2H-MoSe2 [P63/mmc], Bi on Se's site; r2SCAN+rVV10 with HSE06 band edges (remark: such peaks were too low in GaN; this method missed its lab check on levels); emission peak if radiative (electron capture at charge 0) 1.02 eV